DFT results

orthorhombic CaAgSb (Pnma) / GW (G0W0@HSE06) / quasiparticle weight at valence top: 0.79 / quasiparticle weight at conduction bottom: 0.78
Zn8TeSe7 (F-43m) / GW (G0W0@r2SCAN) / quasiparticle weight at valence top: 0.78 / quasiparticle weight at conduction bottom: 0.81 / calculated band gap with spin-orbit coupling: 2.24 eV
tetragonal AgCuCdSiSe4 (I-4) / GW (G0W0@r2SCAN) / quasiparticle weight at valence top: 0.71 / quasiparticle weight at conduction bottom: 0.77
tetragonal CuHg2GaSe4 (I-4) / GW (G0W0@HSE06) / quasiparticle weight at valence top: 0.71 / quasiparticle weight at conduction bottom: 0.75